Calculated properties

1. HgInSbSe (R3m): DFT (PBEsol) formation enthalpy -0.16 eV/atom
2. YCoZnAl$_{2}$ (I4mm): DFT (PBEsol) formation enthalpy -0.41 eV/atom
3. zircon-type ScVO$_{4}$ (I4$_{1}$/amd): MS0 formation enthalpy -3.09 eV/atom
4. LiAgZnSiSe$_{3}$Te (P1): r2SCAN meta-GGA formation enthalpy -0.62 eV/atom
5. AgAl$_{2}$O$_{3}$I (Cm): DFT-LDA (remark: doubtful: it includes the strain energy of another functional's geometry) formation enthalpy -2.14 eV/atom
6. HfPd2Ag (P4/mmm): PET-OMat-S (machine-learned potential) formation enthalpy -0.45 eV/atom
7. V$_{6}$InSb (Pm-3): optB86b-vdW (remark: doubtful: it includes the strain energy of another functional's geometry) formation enthalpy -0.03 eV/atom
8. MgAu$_{4}$Sn (F-43m): SevenNet-0 (machine-learned potential) formation enthalpy -0.19 eV/atom
9. 3R-ZnIn$_{2}$S$_{4}$: vdW-DF-cx formation enthalpy -0.78 eV/atom
10. AuNi7 (Fm-3m): AM05 formation enthalpy 0.08 eV/atom
11. Ga$_{2}$AlIn$_{2}$As$_{5}$ (R3m): DFT (PBEsol) formation enthalpy -0.26 eV/atom
12. HfS (P6$_{3}$mc): r2SCAN meta-GGA formation enthalpy -1.17 eV/atom
13. La$_{2}$LuAlS$_{6}$ (R3): optB88-vdW formation enthalpy -2.08 eV/atom
14. ScAuSe2 (R-3m): BEEF-vdW formation enthalpy -1.04 eV/atom
15. InGa$_{3}$P$_{3}$Sb (P3m1): DFT-LDA formation enthalpy -0.23 eV/atom
16. YInTe$_{2}$ (R-3m): SOGGA formation enthalpy -0.91 eV/atom
17. BeHgZn2Te4 (I-4): DFT (PBEsol) formation enthalpy -0.31 eV/atom
18. Cd$_{3}$S$_{2}$Se (Immm): DFT (PBEsol) formation enthalpy -0.53 eV/atom
19. CuZn$_{2}$Al (Pmm2): HSE06 hybrid DFT formation enthalpy -0.05 eV/atom
20. Sn2HfGeAs4 (Cm): DFT (PBEsol) formation enthalpy 0.04 eV/atom
21. Ti$_{2}$Ir$_{3}$Ga (P4/mmm): DFT (PBEsol) formation enthalpy -0.70 eV/atom
22. Sn5Si3 (P-43m): HSE06 hybrid DFT (remark: doubtful: it includes the strain energy of another functional's geometry) formation enthalpy 0.14 eV/atom
23. Ag$_{2}$CdSiO$_{4}$ (I-42m): r²SCAN+rVV10 formation enthalpy -1.49 eV/atom
24. CaAg$_{2}$S$_{4}$ (I4$_{1}$/a): r²SCAN+D3(BJ) formation enthalpy -0.68 eV/atom
25. TiTaRe$_{2}$Mo$_{4}$ (R-3m): HSE06 hybrid DFT (remark: doubtful: it includes the strain energy of another functional's geometry) formation enthalpy -0.21 eV/atom
26. Al4NPAs2 (Amm2): vdW-DF (remark: doubtful: it includes the strain energy of another functional's geometry) formation enthalpy -0.63 eV/atom
27. La2YNi2 (Cmmm): DFT (PBEsol) formation enthalpy -0.22 eV/atom
28. Sr$_{3}$Sc$_{2}$O$_{5}$Te (P4/mmm): r²SCAN+D3(BJ)-ATM formation enthalpy -3.27 eV/atom
29. HfV$_{2}$N (P4/nmm): HSE06 hybrid DFT formation enthalpy -0.94 eV/atom
30. YBiS$_{2}$Se (P2/m): rev-vdW-DF2 formation enthalpy -1.24 eV/atom
31. Zn$_{2}$ScPd$_{3}$ (P4/mmm): optB88-vdW (remark: doubtful: it includes the strain energy of another functional's geometry) formation enthalpy -0.69 eV/atom
32. HfAuCu$_{4}$ (F-43m): DFT (PBEsol) formation enthalpy -0.29 eV/atom